First-principles data

amorphous phase of InGaZnO4 (270 K/ps quench), In atom (bonded to 6 O at 2.04 to 2.36 Å), quenched sample no. 5, free of defects; LAK on r2SCAN geometries (remark: such values missed their lab check, which had only other elements; a learned potential made the glass); C_Q (e²qQ/h) of ¹¹⁵In -146 MHz
film of SiO2 on (001) Si0.75Ge0.25 fully strained to Si, model's only Si atom bonded to three Si and one H in the Si0.75Ge0.25 in a stack; PBEsol on HSE06 geometries (remark: atoms' shifts narrowly missed their lab check; one small model of the interface; the alloy is an ordered stand-in; the frozen core made Si's shifts 12% too large in test molecules); initial-state Si 2p binding-energy shift (relative to the mean line inside the Si0.75Ge0.25) -0.12 eV